First-principles data

ωB97M-V/SMD//B3LYP-D4 with no outer waters gives aqueous [Fe(C2H7O7P2)(H2O)5]⁺ (octahedral, quintet, ligand bound by 1 phosphoryl O, protonated at alcohol O and phosphoryl O ×3; ligand, in any protonation state: 1-hydroxyethane-1,1-diphosphonate) an intrinsic atomic orbital charge on Fe of 1.43 e, an intrinsic atomic orbital charge on the 1-hydroxyethane-1,1-diphosphonate ligand of -0.74 e, a mean intrinsic atomic orbital charge per water ligand of 0.06 e, an intrinsic atomic orbital charge on the most positive H of 0.448 e and a spin population on Fe of 3.79.